{"formula": "CuIn2O4", "sg": "I41/amd", "case": "In-site Co, substituted fraction x = 1/8", "xc": "HSE03", "total magnetization of the cell [Bohr magnetons]": 4, "maximum atom-resolved spin moment [Bohr magnetons]": 0.791}
{"formula": "NbW3S8", "sg": "Pmm2", "case": "neutral S monovacancy (site 2 of 4), 24-atom simulation cell", "xc": "revPBE", "density of states N(E) averaged over approximately EF ± 0.4 eV [states/eV per atom]": 0.194}
{"formula": "SnSi5", "sg": "Imm2", "case": "(010) slab, 17.8 Å thick hydrogen-passivated film", "xc": "HSE06 hybrid DFT", "E_vac − E_CBM [eV]": 3.48}
{"formula": "Ge2SiN4", "sg": "I-42d", "case": "neutral Si monovacancy, 28-atom simulation cell", "xc": "GGA-PBE", "total magnetization of the cell [Bohr magnetons]": 4.001, "maximum atom-resolved spin moment [Bohr magnetons]": 0.486}
{"formula": "CaLaAlO4", "sg": "I4mm", "case": "(100) slab, film thickness 5.6 Å", "xc": "MACE-MPA-0 (machine-learned potential)", "specific surface energy [J m⁻²]": 1.38}
{"formula": "TiMoCN", "sg": "P3m1", "case": "neutral antisite C on the N sublattice (next to 6 Mo), 32-atom simulation cell", "xc": "GGA-PBEsol", "average outward movement of the atoms coordinating the defect site [angstrom]": -0.030, "maximum atomic displacement in the host lattice [angstrom]": 0.083}
{"formula": "Mg4ZnO5", "sg": "C2/m", "case": "(100) slab, film thickness 17.2 Å", "xc": "SCAN", "remark": "doubtful: it includes the strain energy of another functional's geometry", "specific surface energy [J m⁻²]": 3.32}
{"formula": "PtCuAl3", "sg": "P3m1", "case": "neutral antisite Al on the Cu sublattice, 30-atom simulation cell", "xc": "GGA-PBE", "average outward movement of the atoms coordinating the defect site [angstrom]": 0.056, "maximum atomic displacement in the host lattice [angstrom]": 0.139}
{"formula": "B6N3As2P", "sg": "P31m", "case": "(10-10) slab, film thickness 8.9 Å", "xc": "GGA-PBEsol", "E_vac − E_VBM [eV]": 4.54}
{"formula": "CdHfRe2Fe2", "sg": "Pm", "xc": "AM05", "magnetization M [μB per atom]": 0.42}
{"formula": "NiCu2Al3", "sg": "P2/m", "case": "neutral Cu-on-Ni antisite, 24-atom cell, from the pure elements", "xc": "GGA-PBE", "formation energy [eV]": 1.17}
{"formula": "NbAl12", "sg": "Im-3", "case": "(001) slab, film thickness 11.4 Å", "xc": "GGA-PBE", "work function [eV]": 4.12}
{"formula": "zinc blende InAs", "xc": "GGA-PBEsol", "bulk modulus K [GPa]": 56, "lab value": "bulk modulus = 60 GPa (zincblende)"}
{"formula": "rhombohedral LiNbO3", "sg": "R3c", "case": "(11-20) slab, film thickness 7.7 Å", "xc": "r2SCAN meta-GGA", "E_vac − E_CBM [eV]": 4.13, "lab value": "LiNbO3 (R3c): electron affinity = 1.5 eV"}
{"formula": "Sn2SiGe3", "sg": "Cm", "case": "(010) slab, 8.4 Å thick hydrogen-passivated film", "xc": "PBEsol+D3(BJ)", "E_vac − E_VBM [eV]": 4.49}
{"formula": "PbSnSe2", "sg": "P4/nmm", "case": "(100) surface, 4.3 Å film", "xc": "GGA-PBE", "calculated Eg (direct) [eV]": 1.442}
{"formula": "MgZn2O3", "sg": "P3m1", "case": "(11-20) surface, 9.6 Å film", "xc": "HSE06@PBE", "E_vac − E_CBM [eV]": 3.63}
{"formula": "Sn5S7Se3", "sg": "Cm", "xc": "PBE+D3(BJ)", "mean interlayer distance [angstrom]": 5.887}
{"formula": "AlP", "sg": "I-4m2", "case": "biaxially strained by -2% in the (001) plane", "xc": "GGA-PBEsol", "cell parameter a [angstrom]": 3.790, "c [angstrom]": 5.595}
{"formula": "Al2AsSb", "sg": "P-4m2", "case": "neutral Sb monovacancy, 32-atom simulation cell", "xc": "mBJ", "calculated max. energy gap near EF [eV]": 0.997, "calculated electronic gap between occupied and empty levels [eV]": 0.000}
{"formula": "Ta2O5", "sg": "Pbam", "case": "neutral O monovacancy (site 3 of 3), 28-atom simulation cell", "xc": "r2SCAN meta-GGA", "average outward movement of the atoms coordinating the defect site [angstrom]": -0.247, "maximum atomic displacement in the host lattice [angstrom]": 0.434}
{"formula": "AgMg3", "sg": "P63/mmc", "case": "(0001) surface, 12.2 Å film", "xc": "EAM (force field)", "specific surface energy [J m⁻²]": 0.51}
{"formula": "Pt2SSe3", "sg": "Pm", "case": "two-dimensional crystal, 2-layer-thick film", "xc": "r²SCAN+D3(BJ)", "cleaving energy [J m⁻²]": 0.46}
{"formula": "fcc La", "sg": "Fm-3m", "xc": "DFT-LDA", "density of states N(E) averaged over approximately EF ± 0.2 eV [states/eV per atom]": 1.714, "mean Fermi velocity ⟨vF⟩ [10⁵ m/s]": 4.270}